RuPd3Ni2Si3 [Amm2]
functional: DFT-r2SCAN
average DOS within approximately ±0.2 eV of the Fermi level: 0.461 states/eV per atom
modulus of rigidity (Hill average): 60.52 GPa
Young's modulus (Voigt–Reuss–Hill average): 165.1 GPa
ν_VRH: 0.364
longitudinal sound velocity v_l (polycrystalline): 5.656 km/s
isotropic aggregate V_S: 2.617 km/s

monoclinic Mo4ReS9Te [#8]
functional: mBEEF
remark: doubtful: it includes the strain energy of another functional's geometry
formation enthalpy: -0.61 eV per atom

orthorhombic Ba4NiSbO8 [#65]
functional: DFT-PBEsol
highest spin moment of any atom: 0.775 μ_B

trigonal ordered Al0.5Ga0.5N [#164]
functional: MN15
theoretical lowest direct bandgap: 5.822 eV

trigonal ZnPbF6 [#147]
functional: DFT-HSE06
theoretical lowest direct bandgap: 2.729 eV

Ba4SbTe2I [I4/mmm]
functional: PET-MAD-S 1.6+D3(BJ) (machine-learned potential)
K_0: 28 GPa

CoIr3 [Pm-3m], -1.2% biaxial strain in the (001) plane
functional: PBEsol+SOC
theoretical bandgap energy: 0.00 eV

cubic Ir3Ge [#221]
functional: SevenNet-l3i5 (machine-learned potential)
longitudinal sound velocity v_l (polycrystalline): 4.866 km/s
isotropic aggregate V_S: 2.160 km/s
elastic-constant Debye temperature T_D: 296.6 K

orthorhombic Nb2WRe5 [#44]
functional: RPA@r2SCAN
formation enthalpy: 0.02 eV per atom

rhombohedral platinum disulphide [#166], at 8 GPa
functional: GW (G0W0@r2SCAN)
theoretical bandgap energy: 1.56 eV
measured: PtS2 (P-3m1) at ambient pressure: band gap 0.95 eV

rhombohedral BaScAl2O6 [#148]
functional: MACE-MPA-0 (machine-learned potential)
softest optical mode frequency at q = 0 (negative if unstable): 61.08 cm⁻¹

monoclinic potassium cyanide [#9], at 1.5 GPa
functional: DFT-HSE06
theoretical lowest direct bandgap: 6.659 eV
median energy of optical transitions: 12.00 eV